When Mg on C's site in C (Fd-3m) (charge 0, spin 1, about C3v symmetry, nucleus: C with 3 C at 1.49 Å and 1 Mg at 1.83 Å, 3.02 Å from the atom with the most spin) is calculated with PBEsol on HSE06 geometries (remark: not a gapped ground state in this method), the ¹³C Fermi contact term a is 7.00 MHz, the anisotropic ¹³C HFC A_aniso (A∥ = A_iso + 2A_aniso) is 7.37 MHz and the Voronoi atomic spin population ρ is 0.124 electrons.
We ran PBEsol on HSE06 geometries on a Si vacancy defect (Vac_Si) in 4H-CSi (4H polytype, charge -3, spin 1/2, on the quasi-cubic site of Si, about Cs symmetry, nucleus: C with 3 Si at 1.83 to 1.84 Å, with the most spin) (remark: a mean over unlike nuclei or directions) and found that its ¹³C Fermi contact term a is 74.9 MHz, its anisotropic ¹³C HFC A_aniso (A∥ = A_iso + 2A_aniso) is 44.2 MHz and its Voronoi atomic spin population ρ is 0.507 electrons.